First-principles data

bare Ru(0001), reaction HBpin → B(pin)* + H* (HBpin = pinacolborane), 1.01 nm² cell by r2SCAN+rVV10 -> B–H separation at the saddle point for the bond that breaks 1.99 Å, lower limit of the transition-state imaginary frequency 348 cm-1, ΔE_ZPE of the transition state with respect to the isolated reactants -0.16 eV